Simulation summary

We ran DFT-r2SCAN on the 119Sn Mössbauer spectrum of Sc5Sn3S (P63/mcm) and found that its isomer shift at Sn nuclei (CaSnO₃ or SnO₂ standard) is 1.82 mm/s, its Sn Mössbauer ΔEQ is -1.05 mm/s, its Sn-site Vzz is 12.5 ×10²¹ V/m² and its tin electric field gradient (EFG) asymmetry parameter is 0.23.
When the 119Sn Mössbauer parameters of HgSeSn (Cmme) is calculated with r²SCAN+rVV10, the isomer shift at Sn nuclei (CaSnO₃ or SnO₂ standard) is 3.44 mm/s, the Sn Mössbauer ΔEQ is 0.88 mm/s, the Sn-site Vzz is -10.5 ×10²¹ V/m² and the tin electric field gradient (EFG) asymmetry parameter is 0.24.
When the 119Sn Mössbauer spectrum of V4SnC2As (P-6m2) is calculated with DFT-r2SCAN, the isomer shift at Sn nuclei (CaSnO₃ or SnO₂ standard) is 1.99 mm/s, the Sn Mössbauer ΔEQ is 2.28 mm/s, the Sn-site Vzz is -27.5 ×10²¹ V/m² and the tin electric field gradient (EFG) asymmetry parameter is 0.00.
We ran DFT-r2SCAN on the 119Sn Mössbauer spectrum of EuSn(PO4)2 (C2/m) and found that its isomer shift at Sn nuclei (CaSnO₃ or SnO₂ standard) is -0.09 mm/s, its Sn Mössbauer ΔEQ is 0.44 mm/s, its Sn-site Vzz is -5.31 ×10²¹ V/m² and its tin electric field gradient (EFG) asymmetry parameter is 0.22.